DFT results

Bi on Hf's site in HfZrO4 (space group Cmmm) (with the pure elements as reservoirs) was studied in rev-vdW-DF2 with HSE06 band edges (remark: not checked against measurements), where its formation energy for EF in the middle of the band gap equals 7.47 eV and its stable charge state q at midgap EF equals -1 e. Within HSE06, Ta on Mo's site in 3R-MoS2 (space group R3m) (with the pure elements as reservoirs) (remark: a hybrid suits this metal reservoir poorly; not checked against measurements) is found to have a formation energy for EF in the middle of the band gap of -1.34 eV, a stable charge state q at midgap EF of -1 e and an energy of formation for net charge -1 with the electron chemical potential at the VBM of -0.68 eV. Within r²SCAN with HSE06 band edges, an interstitial Cl atom (Cl_i) in CuAu-I Ga0.5Al0.5As (ordered alloy, chemical potentials referenced to the elemental phases) (remark: a lower state may be missing; not checked against measurements) is found to have a formation energy for EF in the middle of the band gap of 1.71 eV and a stable charge state q at midgap EF of 1 e. Within r²SCAN+rVV10 with HSE06 band edges, an interstitial Ta atom (Ta_i) in galena (PbS) (space group Fm-3m) (atoms exchanged with reservoirs of the pure elements) (remark: a lower state may be missing; an unsure finite-size correction; not checked against measurements) is found to have a formation energy for EF in the middle of the band gap of 1.12 eV and a stable charge state q at midgap EF of 5 e. Within rev-vdW-DF2 with HSE06 band edges, an interstitial Ag atom (Ag_i) in GaAs (atoms exchanged with reservoirs of the pure elements) (remark: a lower state may be missing; not checked against measurements) is found to have a formation energy for EF in the middle of the band gap of 2.09 eV and a stable charge state q at midgap EF of 1 e. Within rev-vdW-DF2 with HSE06 band edges, Ce substituting for Zr (Ce_Zr) in ferroelectric orthorhombic ZrO2 (atoms exchanged with reservoirs of the pure elements) (remark: not checked against measurements) is found to have a formation energy for EF in the middle of the band gap of 0.67 eV and a stable charge state q at midgap EF of 0.00 e. Within HSE06, interstitial Na in ZrSiO4 (space group I41/amd) (with the pure elements as reservoirs) (remark: a lower state may be missing; not checked against measurements) is found to have a formation energy for EF in the middle of the band gap of 1.10 eV, a stable charge state q at midgap EF of 1 e, an energy of formation for net charge +1 with the electron chemical potential at the VBM of -2.12 eV and an energy of formation for net charge 0 with the electron chemical potential at the VBM of 3.60 eV. Within r²SCAN+rVV10 with HSE06 band edges, Be on In's site in zinc-blende InAs (space group F-43m) (with the pure elements as reservoirs) (remark: not checked against measurements) is found to have a formation energy for EF in the middle of the band gap of 0.93 eV and a stable charge state q at midgap EF of -1 e.